{"formula": "(001)-oriented PdAg₂ surface", "sg": "Pnma, No. 62", "case": "film thickness 9.1 Å", "xc": "HSE06", "average DOS within approximately ±0.2 eV of the Fermi level [states/eV per atom]": 0.230}
{"formula": "(010)-oriented TiCo₂NiSi₂ surface", "sg": "P2₁/m, No. 11", "case": "film thickness 7.3 Å", "xc": "r2SCAN", "average DOS within approximately ±0.2 eV of the Fermi level [states/eV per atom]": 0.668}
{"formula": "(001)-oriented Mg₂Au₉ surface", "sg": "C2/m, No. 12", "case": "film thickness 6.2 Å", "xc": "r2SCAN", "average DOS within approximately ±0.2 eV of the Fermi level [states/eV per atom]": 0.308}
{"formula": "Sc4Pd2AgIn", "sg": "R-3m", "case": "(10-10) surface, 6.8 Å film", "xc": "r2SCAN+rVV10", "average DOS within approximately ±0.2 eV of the Fermi level [states/eV per atom]": 0.672}